Task: estimate the r2SCAN result for a 2D sheet of orthorhombic ordered CoTeCl₀.₅Br₀.₅ (Pmm2) (1-layer slab) (remark: doubtful).
Answer: workfunction 6.36 eV

Task: estimate the HSE06 result for the (101̄0) facet of hexagonal Hf₆Sb₂As (P6̄2m) (19.4 Å thin film).
Answer: workfunction 3.99 eV